crystal  space group  case  functional  phonon thermal conductivity [W m-1 K-1]  k_L (no isotope scattering) [W m-1 K-1]  polycrystalline lattice thermal conductivity (100 nm grain size) [W m-1 K-1]  phononic thermal diffusivity [mm²/s]  C_V/V [MJ/(m³ K)]  C_v-weighted anharmonic phonon linewidth as % of frequency
monoclinic Se2TeZn3  Cc  at 300 K  r2SCAN+rVV10  11  12  5.2  6.9  1.63  1.0